Simulation summary

According to mBEEF, Al2Y3 in P4/mbm, no. 127 has a density of states within about 0.4 eV of the Fermi level of 0.970 states/eV per atom.
At the DFT-PBEsol level, a neutral Ti-on-Au antisite (next to 8 Au, 2 Ti and 2 Zr) in ZrTiAu6 in C2/m (32-atom cell) shows a density of states within about 0.4 eV of the Fermi level of 0.711 states/eV per atom.
At the DFT (r2SCAN) level, a neutral Al vacancy (7-fold site) in Sr3Zn2Al7 in C2/m (36-atom cell) shows a density of states within about 0.4 eV of the Fermi level of 0.363 states/eV per atom.
According to DFT-PBEsol, a neutral Hf vacancy (V_Hf) in HfSi2TaW2 in Fmm2, no. 42 (36 atoms/cell) has a density of states within about 0.4 eV of the Fermi level of 0.660 states/eV per atom.
According to SOGGA, Sn2GeTe4 in P-1 has a density of states within about 0.4 eV of the Fermi level of 0.408 states/eV per atom.
According to optB86b-vdW, neutral Mo on the Hf site (Mo_Hf) in CoHfMoTi in F-43m, no. 216 (32 atoms/cell) (remark: doubtful) has a density of states within about 0.4 eV of the Fermi level of 0.829 states/eV per atom.
According to DFT-PBEsol, Sn substituting for Al (Sn_Al) (site 2 of 5) in Al5Ni2Pt2Ru in P4mm, no. 99 (Sn doping level: 4%) has a density of states within about 0.4 eV of the Fermi level of 0.377 states/eV per atom.
At the SOGGA11 level, neutral Fe on the Al site (Fe_Al) in iron monoaluminide in Imma, no. 74 (36 atoms/cell) shows a density of states within about 0.4 eV of the Fermi level of 0.949 states/eV per atom, a spin polarisation near the Fermi level of -10.83 %, a net spin moment of the cell of 29.37 μB and a largest spin moment on one atom of 2.166 μB.
At the DFT-PBEsol level, Ca substituting for La (Ca_La) in anti-ThCr2Si2-type BiLa2O2 (sublattice concentration 1/10) shows a density of states within about 0.4 eV of the Fermi level of 0.169 states/eV per atom.
At the hybrid DFT (HSE06) level, Al substituting for Ge (Al_Ge) (4-fold site) in a sheet of Ge2Te3 (Al doping level: 6.25%) shows a density of states within about 0.4 eV of the Fermi level of 0.353 states/eV per atom.
At the DFT-PBEsol level, LaPtGaN in P4/nmm shows a density of states within about 0.4 eV of the Fermi level of 0.342 states/eV per atom.
According to r2SCAN+SOC, Na substituting for Ti (Na_Ti) in Cr2Ti in Fd-3m, no. 227 (sublattice concentration 1/8) has a density of states within about 0.4 eV of the Fermi level of 0.880 states/eV per atom.
According to TM, a neutral Hf vacancy (V_Hf) in C4HfTa3 in Cmmm, no. 65 (32 atoms/cell) has a density of states within about 0.4 eV of the Fermi level of 0.249 states/eV per atom.
According to DFT-PBEsol, Y substituting for Dy (Y_Dy) in CdDyNi4 in F-43m, no. 216 (sublattice concentration 1/4) (remark: not the ground state) has a density of states within about 0.4 eV of the Fermi level of 1.466 states/eV per atom, a spin polarisation near the Fermi level of -50.45 %, a net spin moment of the cell of 15.98 μB and a largest spin moment on one atom of 4.842 μB.
According to hybrid DFT (HSE06), Mo5W11 in Pm, no. 6 has a density of states within about 0.4 eV of the Fermi level of 0.363 states/eV per atom.
According to DFT-PBEsol, As3Sc8Se4 in C2/m, no. 12 has a density of states within about 0.4 eV of the Fermi level of 0.462 states/eV per atom, a shear modulus (Hill average) of 52.51 GPa, a Young's modulus (Hill average) of 130.6 GPa and a Poisson's ratio (Hill average) of 0.243.
At the HSE12s level, HfNi5 in F-43m, no. 216 shows a density of states within about 0.4 eV of the Fermi level of 0.504 states/eV per atom, a spin polarisation near the Fermi level of -26.40 % and a largest spin moment on one atom of 1.422 μB.
At the DFT (r2SCAN) level, Cu5Ni5Sc2 in Pmmm, no. 47 shows a density of states within about 0.4 eV of the Fermi level of 0.691 states/eV per atom.
At the r2SCAN+rVV10 level, CoFe2Ni in Cm, no. 8 shows a density of states within about 0.4 eV of the Fermi level of 0.885 states/eV per atom, a spin polarisation near the Fermi level of -68.44 % and a largest spin moment on one atom of 2.854 μB.
At the DFT (r2SCAN) level, Al3BaPd2 in P6/mmm, no. 191 shows a density of states within about 0.4 eV of the Fermi level of 0.594 states/eV per atom.
According to DFT-PBEsol, Ga substituting for In (Ga_In) in BaCu2InS4 in I-42m, no. 121 (sublattice concentration 1/4) has a density of states within about 0.4 eV of the Fermi level of 0.345 states/eV per atom.
At the MS0 level, CuPd2Sn in P4/mmm, no. 123 shows a density of states within about 0.4 eV of the Fermi level of 0.471 states/eV per atom.
According to hybrid DFT (HSE06), Pb substituting for Ga (Pb_Ga) (3-fold site) in Ba2Ga5InSr3 in P-6m2, no. 187 (sublattice concentration 1/20) has a density of states within about 0.4 eV of the Fermi level of 0.490 states/eV per atom.
According to optB88-vdW, the neutral Pd self-interstitial (Pd_i) in InPdPtY in P6_3mc, no. 186 (32 atoms/cell) has a density of states within about 0.4 eV of the Fermi level of 0.502 states/eV per atom.
At the WC level, P substituting for B (P_B) in beta-tungsten monoboride (P doping level: 25%) shows a density of states within about 0.4 eV of the Fermi level of 0.424 states/eV per atom.
According to DFT-PBEsol, Ni2Pt2W in C2/m, no. 12 has a density of states within about 0.4 eV of the Fermi level of 0.886 states/eV per atom.
According to optB86b-vdW, Cd substituting for Al (site 1 of 4) in Ti5Mo3Al4N4 in P3m1 (25% Cd) has a density of states within about 0.4 eV of the Fermi level of 0.606 states/eV per atom.
At the hybrid DFT (HSE06) level, the neutral Ga self-interstitial (Ga_i) in AgGa7 in Fm-3m, no. 225 (32 atoms/cell) shows a density of states within about 0.4 eV of the Fermi level of 0.327 states/eV per atom.
According to hybrid DFT (HSE06), Mn substituting for Ti (Mn_Ti) in As2NbSi2Ti in P4mm, no. 99 (sublattice concentration 1/4) has a density of states within about 0.4 eV of the Fermi level of 0.251 states/eV per atom, a spin polarisation near the Fermi level of 4.74 %, a net spin moment of the cell of 3.031 μB and a largest spin moment on one atom of 3.783 μB.
According to HISS, a neutral La-on-Ba antisite in BaLaTe2 in R3m (28-atom cell) has a density of states within about 0.4 eV of the Fermi level of 0.453 states/eV per atom.
At the SCAN+rVV10 level, neutral Co on the Cu site (Co_Cu) in Al4CoCu2 in R-3m, no. 166 (28 atoms/cell) shows a density of states within about 0.4 eV of the Fermi level of 0.410 states/eV per atom, a spin polarisation near the Fermi level of -20.05 %, a net spin moment of the cell of 4.15 μB and a largest spin moment on one atom of 1.077 μB.
At the DFT (r2SCAN) level, Mg substituting for Bi (Mg_Bi) (3-fold site) in As3Bi4 in R-3m, no. 166 (sublattice concentration 1/16) (remark: doubtful) shows a density of states within about 0.4 eV of the Fermi level of 0.473 states/eV per atom.